Computed values

| crystal | system | theory | remark | result |
|---|---|---|---|---|
| hydroxylated monoclinic HfO2(-111), with 2.3 terminal OH and 2.3 bridging OH per nm² | Cl atom (bonded to B, and to Hf of the surface; one of 2 alike) of intact adsorbed BCl3, coverage 0.76 per nm² | r²SCAN+rVV10 | a bond of the surface opens | Cl–B bond length 1.89 angstrom; r(Cl_ads–Hf_surf) 3.06 angstrom; z coordinate relative to the highest non-hydrogen atom of the slab without adsorbate 0.9 angstrom |
| clean Ir(111) | Cl atom (in BCl2; bonded to B) of reacted BCl3 (split into BCl2 (on Ir) and Cl (on Ir)), surface concentration Γ = 0.98 nm⁻² | r²SCAN+rVV10 | other products may be lower | Cl–B bond length 1.75 angstrom; z coordinate relative to the highest non-hydrogen atom of the slab without adsorbate 3.5 angstrom |